Simulation summary

atomic H adsorbed on Si-terminated ZrSi2(021) (axes c < a < b) / rev-vdW-DF2 / shortest H–Si bond length between adsorbate and surface 1.56 angstrom / shortest H–Zr bond length between adsorbate and surface 2.31 angstrom
atomic H adsorbed on Si-terminated C49-TiSi2(021) (axes a < c < b) / rev-vdW-DF2 / shortest H–Si bond length between adsorbate and surface 1.56 angstrom
Si2H6 adsorbed on bare Si(100), with buckled dimers (p(2×2)), coverage 0.85 per nm², intact / r2SCAN+rVV10 (remark: at best metastable, as a reacted form is lower in r2SCAN+rVV10) / shortest bond from adsorbate H to surface Si 1.79 angstrom / largest Δd(Si-H) on adsorption 0.075 angstrom / largest change in Si-Si bond length on adsorption 0.006 angstrom
H adatom on Ni/Si-terminated NiSi(111) at an initial Si adatom coverage of 13.0 nm⁻², in-plane cell area 1.54 nm² / rev-vdW-DF2 (remark: the search may have missed a lower arrangement of the layer) / shortest H–Si bond length between adsorbate and surface 1.50 angstrom